Computed values

We ran PBE0-D3(BJ)//ωB97X-D3(BJ) on the gas-phase dissociative electron attachment e⁻ + CrO2(OEt)2 → CrO2(OEt)⁻ + OEt (remark: not checked against measurements; the double hybrid and the other functionals disagree; a structure keeps a stray imaginary mode) and found that its thermochemical threshold at 0 K is 0.27 eV.
When the aqueous conversion of [Zr(C4H4O6)(OH)(H2O)4]⁺ (distorted pentagonal bipyramidal, singlet, ligand bound by 1 alcohol O and 1 carboxyl O, protonated at alcohol O and carboxyl O) to [Zr(C4H4O6)(OH)(H2O)5]⁺ (dodecahedral, singlet, ligand bound by 1 alcohol O and 1 carboxyl O, protonated at alcohol O and carboxyl O) (balanced by liquid water; ligand, in any protonation state: L-tartrate) is calculated with LC-ωPBE-D3(BJ)/SMD//B3LYP-D4 with no outer waters (remark: not checked against measurements), the standard Gibbs energy change (ΔG°, 25 °C) is 20.9 kJ/mol.
When an intermediate of the gas-phase ligand exchange ZrF4 + Al(N(CH3)2)3 → Zr(N(CH3)2)F3 + Al(N(CH3)2)2F (singlet, with both the old and the new bonds) is calculated with PW6B95-D3(BJ)//ωB97X-D3(BJ) (remark: not checked against measurements), the 298 K enthalpy referenced to the isolated reactants is -207.9 kJ/mol.
When two-layer MgBr2 with antiparallel alignment and atomic planes ordered AbC AcB from bottom to top (stacking written from the bottom layer up, anion sites capitalized) is calculated with rev-vdW-DF2 with spin-orbit coupling (remark: not checked against measurements), the E_v(Γ) vs. top-surface vacuum level is -7.308 eV, the wavefunction weight on layer 1 from the bottom at the valence band edge E_v is 48 %, the wavefunction weight on layer 2 from the bottom at the valence band edge E_v is 52 %, the Γ-point CB edge position vs. top vacuum level is -2.944 eV, the fraction of the CBM state localized on layer 1 from the bottom is 50 % and the fraction of the CBM state localized on layer 2 from the bottom is 50 %.
When the band of the rock of CH3 bonded to N (the highest in wavenumber of 4 such; one mode per cell) at the reacting site before the step NMe2* + H* → HNMe2 (earlier: HNMe2 dissociates at a bond to H) on Mo(110) (clean) (cell covering 1.1 square nanometres) is calculated with rev-vdW-DF2 (remark: such values missed their lab check in r2SCAN+rVV10), the harmonic normal-mode frequency is 1158 cm⁻¹.
We ran hybrid DFT (HSE06) on N on B's site next to N on B's site in h-BN (space group P63/mmc) (at the measured lattice, charge -1, spin 1/2, about C1 symmetry, nucleus: B with 3 N at 1.46 to 1.49 Å, 2.5 Å from the atom with the most spin) (remark: a lower, rearranged state exists; in a test radical the isotropic part was over 25% off the all-electron value) and found that its boron-11 hyperfine tensor eigenvalue closest to zero is 8.37 MHz, its boron-11 HFC principal value (second largest in magnitude) is 9.37 MHz, its largest-magnitude principal value of the ¹¹B hyperfine tensor is 13.9 MHz and its core contribution to A_iso(¹¹B) is -0.84 MHz.
We ran DD-RSH-CAM on W_Al in GaAlSb2 (space group P-4m2) (alloy with an ordered atomic arrangement) and found that its ZPL energy for hole capture by the 0 charge state is 0.58 eV, its relaxation energy E_rel (hole capture, initial charge 0) is 0.18 eV, its avg. phonon energy (h⁺ capture at q = 0) is 18 meV, its lower bound on the electron–phonon coupling strength (Huang–Rhys S) for hole capture at defect charge 0 is 9.8, its classical barrier ΔE_b for non-radiative hole capture in the 0 charge state is 0.24 eV and its emission maximum assuming radiative hole capture by a center of charge 0 is 0.41 eV.
When Au on Ga's site at the Ga core of the Frank partial of vacancy type in GaAs (space group F-43m) (partial with b = 1/3⟨111⟩ bounding a (111) stacking fault, ξ ∥ ⟨110⟩, lowest-energy core of those found, 1 defect per 16.0 Å of line length) is calculated with DFT (r2SCAN), the d_NN(Au) at the dislocation core, q = 0 is 2.42 Å, the net atomic charge of Au at the dislocation core from Löwdin population analysis, charge state 0 is 0.56 e, the distance from the dislocation core center to the most stable site, q = 0 is 0.8 Å and the ΔV/V (Voronoi) of its most favorable site in the clean core (q = 0) is 9.4 %.